crystal & symmetry & case & theory & remark & result \\
\hline
TaN (tantalum mononitride) & P-62m & vacancy-mediated migration of In, on Ta's site, paired with a vacancy of Ta & r2SCAN & not checked against measurements; activation energies built on it missed their lab check & activation energy for migration within the (001) plane 4.27 eV; upper-bound activation energy for migration in three dimensions 6.05 eV; E_saddle,max (solute hops) − E_min (solute–vacancy pair) 0.57 eV \\
Al (aluminum) & Fm-3m & vacancy-mediated migration of Sb, on Al's site, paired with a vacancy of Al & r2SCAN & not checked against measurements & 3D migration barrier 0.82 eV; E_saddle,max (solute hops) − E_min (solute–vacancy pair) 0.40 eV; E_b(solute–vacancy), with E_b > 0 for attraction 0.38 eV \\
diffusion of the pair of substitutional W and a vacancy on Si sites along the Σ5 (310)[001] symmetric tilt grain boundary in fluorite NiSi2 & - & - & PBEsol & not checked against measurements; the defect's lowest form includes an antisite, and might come apart; a lower path may exist & migration energy barrier in the [001] direction 2.26 eV; migration energy barrier in the [1-30] direction 2.64 eV; migration barrier along the easiest direction, referenced to bulk -0.03 eV; migration barrier in the easiest direction minus the bulk's, plus the segregation energy -0.76 eV \\
diffusion of the pair of substitutional Ti and a vacancy on Si sites along the (211) twin boundary in C11b WSi2 & - & - & r2SCAN & not checked against measurements & migration energy barrier in the [1-20] direction 2.96 eV; migration energy barrier in the [21-5] direction 3.38 eV; migration barrier along the easiest direction, referenced to bulk 1.71 eV \\
Ti3SiC2 & P63/mmc & Ag migration by the interstitial mechanism & PBEsol on r2SCAN geometries & not checked against measurements & activation energy for migration within the (001) plane 0.06 eV; solution energy at the highest saddle point, relative to bulk Ag 2.22 eV \\
cubic Y2O3 & Ia-3 & Pd migration by the interstitial mechanism, path: the lowest for long-range travel, charge +2 & HSE06 & a change of spin could lower the barrier; not checked against measurements & migration energy barrier 1.98 eV; migration volume (positive if pressure raises the barrier) 4.1 Å³ \\
NiAl (nickel monoaluminide) & Pm-3m & vacancy-mediated migration of Sb, on Al's site, paired with a vacancy of Al & optB86b-vdW on r2SCAN geometries & not checked against measurements; an upper bound; activation energies built on it missed their lab check & 3D migration barrier 2.10 eV; E_saddle,max (solute hops) − E_min (solute–vacancy pair) 1.51 eV \\
diffusion of the pair of substitutional Ag and a vacancy on Al sites along the Σ5 (210)[001] symmetric tilt grain boundary in L12 Al3Sc & - & - & r2SCAN & not checked against measurements & migration energy barrier in the [001] direction 0.92 eV; migration energy barrier in the [1-20] direction 1.12 eV; migration barrier along the easiest direction, referenced to bulk -0.19 eV; migration barrier in the easiest direction minus the bulk's, plus the segregation energy -1.65 eV \\
HfN & Fm-3m & Sn migration by the vacancy mechanism, on N's site, paired with a vacancy of N & RPBE on r2SCAN geometries & not checked against measurements; activation energies built on it missed their lab check & 3D migration barrier 2.79 eV; E_saddle,max (solute hops) − E_min (solute–vacancy pair) 2.59 eV \\
Al3Ru2 & I4/mmm & vacancy-mediated migration of Ir, on Ru's site, paired with a vacancy of Ru & PBEsol on r2SCAN geometries & not checked against measurements; activation energies built on it missed their lab check & activation energy for migration within the (001) plane 3.51 eV; upper-bound activation energy for migration in three dimensions 6.83 eV; E_saddle,max (solute hops) − E_min (solute–vacancy pair) 3.51 eV \\
AlOs & Pm-3m & vacancy-mediated migration of Ag, on Os's site, paired with a vacancy of Os & RPBE on r2SCAN geometries & not checked against measurements; an upper bound; activation energies built on it missed their lab check & 3D migration barrier 2.91 eV; E_saddle,max (solute hops) − E_min (solute–vacancy pair) 1.65 eV \\
IrAl & Pm-3m & Mo migration by the vacancy mechanism, on Al's site, paired with a vacancy of Al & optB86b-vdW on r2SCAN geometries & not checked against measurements; activation energies built on it missed their lab check & 3D migration barrier 3.22 eV; E_saddle,max (solute hops) − E_min (solute–vacancy pair) 3.22 eV \\
ZrC (zirconium monocarbide) & Fm-3m & In diffusing interstitially & r2SCAN & not checked against measurements & 3D migration barrier 3.02 eV; solution energy at the highest saddle point, relative to bulk In 11.52 eV; energy cost of the true interstitial over the most stable form, where it replaces a host atom on its site 1.51 eV; diffusion barrier between interstitial sites, excluding paths that rest on a host atom's site 1.51 eV \\
diffusion of the pair of substitutional Cu and a vacancy on Si sites along the (211) twin boundary in C11b MoSi2 & - & - & r2SCAN & not checked against measurements & migration energy barrier in the [1-20] direction 1.50 eV; migration energy barrier in the [21-5] direction 1.75 eV; migration barrier along the easiest direction, referenced to bulk 0.91 eV \\
AlMo3 & Pm-3n & vacancy-mediated migration of Re, on Mo's site, paired with a vacancy of Mo & optB86b-vdW on r2SCAN geometries & not checked against measurements; an upper bound; activation energies built on it missed their lab check & diffusion barrier along [100] 3.39 eV; upper-bound activation energy for migration in three dimensions 3.66 eV; E_saddle,max (solute hops) − E_min (solute–vacancy pair) 2.16 eV \\
RuSi (ruthenium monosilicide) & Pm-3m & vacancy-mediated migration of Rh, on Ru's site, paired with a vacancy of Ru & optB86b-vdW on r2SCAN geometries & not checked against measurements; an upper bound; sensitive to the numerical settings; activation energies built on it missed their lab check & 3D migration barrier 3.83 eV; E_saddle,max (solute hops) − E_min (solute–vacancy pair) 3.00 eV \\
ZnO (zinc(II) oxide) & - & Fe diffusing interstitially, path: the lowest for long-range travel within one plane, charge +2 & PBEsol & not checked against measurements & migration energy barrier 0.19 eV \\
RhAl (rhodium aluminide) & Pm-3m & vacancy-mediated migration of Re, on Rh's site, paired with a vacancy of Rh & r2SCAN & not checked against measurements; activation energies built on it missed their lab check & 3D migration barrier 4.64 eV; E_saddle,max (solute hops) − E_min (solute–vacancy pair) 4.64 eV \\